DFT results

[HISS] OsS2Br12 (space group C2/m, monoclinic), under 1.5 GPa: maximum atom-resolved spin moment = 1.474 μ_B
[MACE-MPA-0 (machine-learned potential)] Pb3SrTa2Se9 (space group P-3m1, trigonal): wavenumber of the lowest-lying optical phonon at the Brillouin zone centre (negative if imaginary) = -81.47 cm^-1